Calculations on an intermediate of the gas-phase ligand exchange Rh(CH2CHCHCH2)Cp + AlH3 → RhH(CH2CHCHCH2) + AlH2Cp (singlet, with both the old and the new bonds) with PW6B95-D3(BJ)//ωB97X-D3(BJ) (remark: not checked against measurements) yield a ΔH_298 with respect to the isolated reactants of -77.1 kJ mol⁻¹.
Calculations on gaseous GeH3(CF3)⁺ (doublet, cation of: (trifluoromethyl)germane) with ωB97X-D3(BJ) yield a Hirshfeld charge of the germanium atom of 0.56 e, a Hirshfeld partial charge on each hydrogen atom of 0.02 e, a Hirshfeld charge on the CF₃ group of 0.37 e, a net Hirshfeld spin population at the Ge site of 0.24, a Hirshfeld N_α − N_β for each H atom of 0.01 and a Hirshfeld ρ_spin(CF3) of 0.71.
Calculations on an O atom (bonded to 2 Ga and 1 Zn; 3.44 Å from the defect) at interstitial H (charge +1; as a hydroxyl; nearest metals Ga at 2.4 Å, Ga at 2.4 Å, Ga at 2.9 Å, Ga at 3.1 Å and Ga at 3.7 Å) in amorphous GaZnO_x (Ga/Zn = 1/1) with LAK on r²SCAN geometries (remark: such values missed their lab check; a learned potential made the glass) yield a C_Q (e²qQ/h) of ¹⁷O of 4.98 MHz.
With RPBE, we obtain for Si solute atom at the Σ3 (112) symmetric tilt grain boundary about [1-10] in fcc Rh (one solute atom per 0.71 nm²) (remark: the same calculation in r2SCAN missed its lab check) a segregation energy at the most stable site, relative to a substitutional site in bulk Rh (negative = favorable segregation) of -0.40 eV.